Simulation summary

PbCoF8 (space group R-3) by r²SCAN => volume per atom 11.7 Å³ per atom
AlSCl (space group Pca21) by r²SCAN+rVV10 => volume per atom 23.7 Å³ per atom
BiCoO3 (space group Pbcm) by r²SCAN+U => volume per atom 13.2 Å³ per atom
TlCdICl2 (space group C2/c) by r²SCAN+rVV10 => volume per atom 29.7 Å³ per atom